Ba2SrS3, (100) film, about 11 Å thick ({110} on the underlying cubic axes), with Ca for the outermost Ba / r2SCAN / ionization potential: 4.5 eV
Ge2Si in C2, (001) slab, hydrogen-terminated film, 12.1 Å thick / r2SCAN / ionization potential: 5.3 eV
BaCs2I4 in C2/m, (010) slab, 7.6 Å thick / PBEsol / ionization potential: 5.3 eV
ClCsF in I4/mmm, (110) slab, 9.0 Å thick / r2SCAN / ionization potential: 6.4 eV